Calculated properties

With B3LYP-D4/C-PCM, we obtain for the fourth transition state in the aqueous cleavage of the Ti-O bond of Ti(OH)3-OTi(OH)3 (a cluster model of TiO2) by H2PO4⁻ (3 further explicit waters, etchant at 1 mol/L, a path on which the metal first binds the new group; at this point: Ti-O breaks) a Ti–O distance to the leaving group of 2.151 Å and an imaginary-mode frequency ν_i (magnitude) of 99 cm-1.
Calculations on gaseous TiOBr2⁻ (doublet, anion of: dibromooxotitanium) with ωB97X-D3(BJ) yield a r(Ti-O) of 1.630 Å, a titanium–bromine distance (centre to ligand) of 2.500 Å, an angle Br-Ti-Br of 122 ° and a Br–Ti–O valence angle of 119 °.
Calculations on gaseous Ti(OiPr)2 (name: diisopropoxotitanium) with ωB97X-D3(BJ) yield a titanium–oxygen distance (centre to ligand) of 1.820 Å and an angle O-Ti-O of 165 °.
Calculations on the first transition state in the aqueous cleavage of the Ti-O bond of Ti(OH)3-OTi(OH)3 (a cluster model of TiO2) by HF2⁻ with NH4⁺ (3 further explicit waters, etchant at 1 mol/L, its parts already together, a path on which the metal first binds the new group; at this point: Ti-F forms) with B3LYP-D4/C-PCM yield a Ti–O distance to the leaving group of 1.826 Å, an imaginary-mode frequency ν_i (magnitude) of 102 cm-1, a titanium–fluorine separation along the forming bond of 2.747 Å and a forming bond–leaving group bond angle of 79 °.
Calculations on the gas-phase reaction of TiBr4 with CH3CH(CH3)OH to form Ti(CH3CH(CH3)O)Br3 by proton transfer and HBr elimination with ωB97X-D3(BJ) yield a Ti-O distance (new bond, first product) of 1.71 Å, a Mayer's bond order for the new titanium-oxygen bond in the first-listed product of 1.23, a net atomic charge of Ti in the first product by Hirshfeld partitioning of 0.39 e, a length of the newly formed H–Br bond in the second product of 1.42 Å and a H–Br Mayer bond order in the second product (new bond) of 0.99.
With ωB97X-D3(BJ), we obtain for gaseous Ti(OEt)2⁻ (doublet, anion of: diethoxotitanium) a titanium–oxygen distance (centre to ligand) of 1.849 Å and an angle O-Ti-O of 178 °.
Calculations on the third transition state in the aqueous cleavage of the Ti-O bond of Ti(OH)2F-OTi(OH)3 (a cluster model of TiO2) by F⁻ (3 further explicit waters, etchant at 1 mol/L, a path on which the metal first binds the new group; at this point: Ti-O breaks) with B3LYP-D4/C-PCM yield a Ti–O distance to the leaving group of 2.898 Å and an imaginary-mode frequency ν_i (magnitude) of 88 cm-1.
Calculations on the first intermediate in the aqueous cleavage of the Ti-O bond of Ti(OH)3-OSi(OH)3 (a cluster model of a silicate of Ti) by H3PO4 (3 further explicit waters, etchant at 1 mol/L, a path on which the metal first binds the new group; at this point: with the bond whole and a new group other than water on the metal) with B3LYP-D4/C-PCM yield a Ti–O distance to the leaving group of 1.816 Å.
With ωB97X-D3(BJ), we obtain for gaseous Ti(OtBu)2⁻ (doublet, anion of: bis(tert-butoxo)titanium) a titanium–oxygen distance (centre to ligand) of 1.848 Å and an angle O-Ti-O of 179 °.
With B3LYP-D4/C-PCM, we obtain for the second transition state in the aqueous cleavage of the Ti-O bond of Ti(OH)3-OSi(OH)3 (a cluster model of a silicate of Ti) by H2O2 (keeping its O-O bond) (3 further explicit waters, etchant at 1 mol/L, a path on which the metal first binds the new group; at this point: Ti-O breaks) a Ti–O distance to the leaving group of 3.059 Å and an imaginary-mode frequency ν_i (magnitude) of 60 cm-1.
Calculations on the second reaction intermediate (IM2) in the aqueous-phase Ti–O scission of the TiO2 model cluster Ti(OH)2F-OTi(OH)3 by H3PO4 (3 further explicit waters, etchant at 1 mol/L, a path on which the metal first binds the new group; at this point: with the bond whole and a new group other than water on the metal) with B3LYP-D4/C-PCM yield a Ti–O distance to the leaving group of 2.065 Å.
With B3LYP-D4/C-PCM, we obtain for the transition state in the aqueous cleavage of the Ti-O bond of Ti(OH)3-OSi(OH)3 (a cluster model of a silicate of Ti) by OH⁻ (3 further explicit waters, etchant at 1 mol/L, hydrolysis; at this point: Ti-O breaks) (remark: the vibrations don't confirm a saddle) a Ti–O distance to the leaving group of 2.663 Å and an imaginary-mode frequency ν_i (magnitude) of 23 cm-1.
With PBE0-D3(BJ), we obtain for gaseous Ti(OMe)3(OtBu) an interatomic distance between the central titanium atom and the oxygen atom of the ligand of 1.790 Å, a central Ti atomic charge from intrinsic atomic orbitals of 1.50 e and a Bader charge of the central Ti atom of 2.32 e.
Calculations on gaseous Ti(OH)⁺ (triplet, cation of: hydroxotitanium) with ωB97X-D3(BJ) yield a r(Ti-O) of 1.761 Å.
With B3LYP-D4/C-PCM, we obtain for the first transition state in the aqueous cleavage of the Ti-O bond of TiF3-OTi(OH)3 (a cluster model of TiO2) by F⁻ (3 further explicit waters, etchant at 1 mol/L, a path on which the metal first binds the new group; at this point: Ti-F forms and H transfer) a Ti–O distance to the leaving group of 1.796 Å, an imaginary-mode frequency ν_i (magnitude) of 110 cm-1, a titanium–fluorine separation along the forming bond of 3.024 Å and a forming bond–leaving group bond angle of 75 °.
Calculations on the first intermediate in the aqueous cleavage of the Ti-O bond of Ti(OH)3-OSi(OH)3 (a cluster model of a silicate of Ti) by HF with H3O⁺ (3 further explicit waters, etchant at 1 mol/L, its parts already together, a path on which the metal first binds the new group; at this point: with the bond whole and a new group other than water on the metal) with B3LYP-D4/C-PCM yield a Ti–O distance to the leaving group of 1.795 Å, an interatomic distance between Ti and F in the new bond of 1.829 Å and an angle between the newly formed bond and the leaving-group bond of 138 °.
Calculations on the third transition state in the aqueous cleavage of the Ti-O bond of Ti(OH)3-OTi(OH)3 (a cluster model of TiO2) by H2O2 (keeping its O-O bond) (3 further explicit waters, etchant at 1 mol/L, a path on which the metal first binds the new group; at this point: Ti-O forms and H transfer) with B3LYP-D4/C-PCM yield a Ti–O distance to the leaving group of 1.902 Å, an imaginary-mode frequency ν_i (magnitude) of 204 cm-1, a titanium–oxygen separation along the forming bond of 1.986 Å and a forming bond–leaving group bond angle of 134 °.
With B3LYP-D4/C-PCM, we obtain for the second transition state in the aqueous cleavage of the Ti-O bond of Ti(OH)3-OSi(OH)3 (a cluster model of a silicate of Ti) by HF (3 further explicit waters, etchant at 1 mol/L, a path on which the metal first binds the new group; at this point: H transfer) a Ti–O distance to the leaving group of 2.074 Å and an imaginary-mode frequency ν_i (magnitude) of 601 cm-1.
Calculations on gaseous TiOF (name: fluorooxotitanium) with ωB97X-D3(BJ) yield a r(Ti-O) of 1.620 Å, a r(Ti-F) of 1.866 Å and a F–Ti–O valence angle of 134 °.
Calculations on the third intermediate in the aqueous cleavage of the Ti-O bond of Ti(OH)3-OTi(OH)3 (a cluster model of TiO2) by HO2⁻ (keeping its O-O bond) (3 further explicit waters, etchant at 1 mol/L, a path on which the metal first binds the new group; at this point: with the bond whole and a new group other than water on the metal) with B3LYP-D4/C-PCM yield a Ti–O distance to the leaving group of 1.830 Å.
With B3LYP-D4/C-PCM, we obtain for TS1 (Ti(OH)2F-OTi(OH)3 + HF, Ti–O cleavage, TiO2 cluster model, aq.) (3 further explicit waters, etchant at 1 mol/L, a path on which the metal first binds the new group; at this point: Ti-F forms and H transfer) a Ti–O distance to the leaving group of 1.804 Å, an imaginary-mode frequency ν_i (magnitude) of 72 cm-1, a titanium–fluorine separation along the forming bond of 2.839 Å and a forming bond–leaving group bond angle of 75 °.
Calculations on the fourth transition state in the aqueous cleavage of the Ti-O bond of Ti(OH)2F-OTi(OH)3 (a cluster model of TiO2) by H2O2 (keeping its O-O bond) (3 further explicit waters, etchant at 1 mol/L, a path on which the metal first binds the new group; at this point: H transfer) with B3LYP-D4/C-PCM yield a Ti–O distance to the leaving group of 1.899 Å and an imaginary-mode frequency ν_i (magnitude) of 756 cm-1.
Calculations on the fourth transition state in the aqueous cleavage of the Ti-O bond of Ti(OH)3-OTi(OH)3 (a cluster model of TiO2) by HF2⁻ (3 further explicit waters, etchant at 1 mol/L, a path on which the metal first binds the new group; at this point: Ti-O breaks) with B3LYP-D4/C-PCM yield a Ti–O distance to the leaving group of 3.321 Å and an imaginary-mode frequency ν_i (magnitude) of 65 cm-1.
With ωB97X-D3(BJ), we obtain for the gas-phase protolysis TiCpCl3 + HCOOH → Ti(HCOO)CpCl2 + HCl a Ti-O distance (new bond, first product) of 1.83 Å, a Mayer's bond order for the new titanium-oxygen bond in the first-listed product of 0.88, a net atomic charge of Ti in the first product by Hirshfeld partitioning of 0.42 e, a length of the newly formed H–Cl bond in the second product of 1.28 Å and a H–Cl Mayer bond order in the second product (new bond) of 0.99.
With B3LYP-D4/C-PCM, we obtain for the transition state in the aqueous cleavage of the Ti-O bond of Ti(OH)3-OTi(OH)3 (a cluster model of TiO2) by water (helped by NH3) (3 further explicit waters, etchant at 1 mol/L, hydrolysis; at this point: Ti-O breaks) a Ti–O distance to the leaving group of 2.805 Å and an imaginary-mode frequency ν_i (magnitude) of 102 cm-1.
With B3LYP-D4/C-PCM, we obtain for the third intermediate in the aqueous cleavage of the Ti-O bond of TiF3-OTi(OH)3 (a cluster model of TiO2) by HF2⁻ (3 further explicit waters, etchant at 1 mol/L, a path on which the metal first binds the new group; at this point: with the bond whole and a new group other than water on the metal) a Ti–O distance to the leaving group of 2.113 Å.